| compound | space group | case | functional | remark | result |
|---|---|---|---|---|---|
| gas-phase reaction Ti(OMe)4(NMe3) → Ti(OMe)4 + NMe3 | - | - | a collision-limit estimate on ωB97M-V//PBE0-D3(BJ) | not checked against measurements; at the collision or kT/h limit | log10 of an upper bound on the high-pressure rate constant in s⁻¹ (300 °C) 13.1 |
| alpha-tin monoxide | No. 129 | oxygen divacancy (V_O–V_O), charge +2, atom: O with 4 Sn at 2.17 to 2.36 Å, 2.5 Å from the defect | r2SCAN ΔSCF | such values missed their lab check | core-level O 1s binding-energy shift (relative to the perfect crystal) 0.45 eV; initial-state part of the O 1s shift (relative to the perfect crystal) 0.61 eV; final-state (screening) part of the O 1s shift (relative to the perfect crystal) -0.16 eV |
| amorphous InGaZnO4 of low density (5.53 g/cm³) | - | Ga atom (neighbours O at 1.84, 1.85 and 1.89 Å; H at 1.58 Å; nearest metal Zn at 3.01 Å; 1.58 Å from the defect) at an O vacancy holding one H (charge -1; as H on metal; the missing O was bonded to 2 In and 1 Ga; nearest metals Ga at 2.0 Å, In at 2.6 Å, In at 2.9 Å, Ga at 2.9 Å and Zn at 3.3 Å) | r2SCAN ΔSCF | not checked against measurements; a learned potential made the glass; metals trap two of the electrons, and in HSE06 such forms are almost never as stable as charge +1; without the cell's charged background, about 0.2 eV higher per unit of positive charge | core-level Ga 2p binding-energy shift (relative to its element's mean in the defect-free film) -0.30 eV |
| one oxygen atom incorporated on the tantalum sublattice of TaSi2 at 3.3 Å below the silicon-terminated (10-12) face | - | O relaxes off the site | RPBE on rescaled rev-vdW-DF2 geometries | the same calculation in rev-vdW-DF2 missed its lab check on pure metals | substitution energy (O taken from gaseous H2O minus H2, Ta returned to solid Ta) 3.84 eV; segregation energy (from the like site 4.2 Å deep, negative if this site is favored) -0.48 eV |
| bare Ru(0001) | - | C atom (in C3H7Cl2Si; bonded to 2 H, C and Si) of reacted Si(nPr)Cl3 (split into C3H7Cl2Si (on Ru) and Cl (on Ru)), coverage 0.99 per nm² | PBEsol ΔSCF on r2SCAN+rVV10 geometries | not checked against measurements; other products may be lower | core-level C 1s binding-energy shift (relative to C bonded to 2 H, C and Si in gaseous Si(nPr)Cl3, after adding the adsorbate-free surface's work function) -1.50 eV |
| gaseous GeH3(OtBu) | - | name: (tert-butoxy)germane | ωB97X-D3(BJ) | - | zero-point energy 4.097 eV |
| interfacial Mn in the Mo(110)/Ta-TaN(0001) coincidence interface (Ta-terminated TaN, WC structure type) | - | one solute atom per 1.05 nm², matched at 15:14 surface cells, rotated by 0.4°, TaN strained by 1.4% and -0.7% | DFT-r2SCAN | this method missed its lab check; an idealized interface, with no sites tried inside the TaN; the host has moments that may be an artifact | Rice-Wang change in the work of separation per solute atom (negative if embrittling) (solute on the Mo fracture surface) -0.52 eV; change in the work of separation per area (solute on the Mo fracture surface) -0.08 J/m² |
| O-vacancy defect in a-In-Ga-Zn-O of metal composition In:Ga:Zn = 3:2:1 (atomic) | - | 174-atom sample no. 6, Fermi level at the conduction band minimum, against ½O2 | HSE06 (relaxed in HSE06) | a learned potential made the glass; not checked against measurements | formation energy at the most stable site (charge +2) 2.01 eV; formation energy at the most stable site (charge 0) 2.56 eV |
| wet chemical oxidation of the Si-Si bond in silicon (cluster model Si(SiH3)(OH)F-SiH3) by aqueous HO2⁻ | - | 3 further explicit waters, etchant at 1 mol/L, multistep oxidation | LC-ωPBE-D3(BJ)/SMD//B3LYP-D4 | this method missed its lab check; the change with temperature is unreliable | log10 of the Eyring rate per bond in s⁻¹ (80 °C, 1 mol/L of etchant) 6.1 |
| CH2CHC dissociation into CH2 and CHC on the Si-terminated (011) surface of PtSi (lattice axes b < a < c) | - | - | r2SCAN+rVV10//rev-vdW-DF2 | the same calculation in rev-vdW-DF2 missed its lab check | activation barrier from the adsorbed reactant 1.60 eV |
| gas-phase formation of Ta(OOH)F4 and HF from TaF5 and H2O2 by protonolysis | - | - | transition-state theory with Eckart tunneling on CCSD(T)//ωB97X-D3(BJ) | the same calculation in ωB97M-V missed its lab check on rates; its basis overbinds saddles with such heavy atoms, so the barrier is probably too low | log10 of the rate constant in cm³ molecule⁻¹ s⁻¹ (100 °C, high-pressure limit) -16.0; log10 of the rate constant in cm³ molecule⁻¹ s⁻¹ (200 °C, high-pressure limit) -15.5; log10 of the rate constant in cm³ molecule⁻¹ s⁻¹ (300 °C, high-pressure limit) -15.2; log10 of the rate constant in cm³ molecule⁻¹ s⁻¹ (400 °C, high-pressure limit) -14.9 |
| wurtzite Al0.75Sc0.25N with Lu on 4.17% of the cation sites | - | stress-free, one quasi-random Al34Sc12Lu2N48 cell, lowest unconstrained path found for polarization reversal in 48 formula units | DFT (LDA) | not checked against measurements | switching barrier 70.0 meV per formula unit |